Calculated properties

With r2SCAN+rVV10, we obtain for the band of the torsion of OH bonded to Hf (mixed with the Hf-O stretch of OH bonded to Hf; one mode per cell) at the reacting site before the step O-H* + SiMe3(NMe2) → O-SiMe3* + HNMe2 on hydroxylated m-HfO2(-111) with 2.3 terminal and 2.3 bridging OH groups per nm² (computational cell 1.3 nm² in area) (remark: such values missed their lab check in r2SCAN+rVV10) a harmonic wavenumber of 534 cm^-1.

With RPBE at r2SCAN's lattice, we obtain for a pair made of a B-on-Si substitution and a C-on-N substitution in beta-silicon nitride (charge +2, C1 symmetry, local vibrational mode: the highest of 3, mainly a stretch of N-C) a harmonic wavenumber of 1245 cm^-1.

With GGA-PBEsol, we obtain for the band of the Si-O stretch of O bonded to two Si (mixed with the O-Si stretch of SiH3 bonded to O; umbrella of SiH3 bonded to O; one mode per cell) at the reacting site before the step O-H* + O-SiH3* → (O)2SiH2* + H2 (earlier: SiH3(NiPr2) binds at O-H and loses NiPr2 as HNiPr2) on a-SiO2 (4.1 OH/nm²) (computational cell 1.5 nm² in area) (remark: such values missed their lab check in r2SCAN+rVV10; one small patch, and a learned potential made the glass) a harmonic wavenumber of 1028 cm^-1.

With r2SCAN+rVV10, we obtain for a gain peak (mostly the symmetric C-H stretch of CH3 bonded to C) in the infrared difference spectrum (after less before, reacting groups only, field normal to the surface, 20 cm-1 line width) of the step Hf(NEtMe)4 → Hf(NEtMe)3* + NEtMe* on bare Si(100), with buckled dimers (p(2×2)) (1.2 nm² cell) (remark: the product may have lower forms) a harmonic wavenumber of 3010 cm^-1.

Calculations on a pair made of a Si-on-C antisite and a vanadium-on-Si substitution in 4H-silicon carbide (4H polytype, charge +2, Cs symmetry, local vibrational mode: the highest of 5, mainly a stretch of C-Si) with RPBE at r2SCAN's lattice (remark: may lie within the host's longitudinal optical band) yield a harmonic wavenumber of 980 cm^-1.

Calculations on the band of the N-H stretch of hydrogen-bonded NH3 bonded to Al (the higher in wavenumber of 2 such; 3 modes per cell) on AlN(0001), with NH2 on three in four of the top Al atoms and NH3 on the rest (1.0 nm² cell) with GGA-PBEsol (remark: the slab has an unscreened polarization field) yield an intensity-weighted average harmonic wavenumber of 3053 cm^-1.

Calculations on the band of the torsion of CH3 bonded to Ru and Si (2 modes per cell) at the reacting site before the step Cl* + SiMe3* → SiMe3Cl (earlier: SiMe3Cl dissociates at its bond to Cl) on bare Ru(0001) (1.0 nm² cell) with GGA-PBEsol (remark: such values missed their lab check in r2SCAN+rVV10) yield an intensity-weighted average harmonic wavenumber of 339 cm^-1.